BGa3P4 [P-43m, cubic]
functional: DFT-LDA
remark: doubtful: it includes the strain energy of another functional's geometry
enthalpy of mixing ΔH_mix from the F-43m end members GaP and BP: 132.0 meV per atom